zincite (zinc(II) oxide), nearest-neighbor N_O–H_i pair, charge +1, spin 1/2, about Cs symmetry, nucleus: O with 4 Zn at 1.96 to 1.98 Å, 3.22 Å from the atom with the most spin, mean of 2 alike | DD-PBE0 on HSE06 geometries | isotropic part of the ¹⁷O hyperfine tensor: -4.22 MHz | ¹⁷O dipolar hyperfine coupling T (A∥ = a_iso + 2T): -3.88 MHz | CQ(¹⁷O): -0.44 MHz | Voronoi spin population of the atom: 0.021 electrons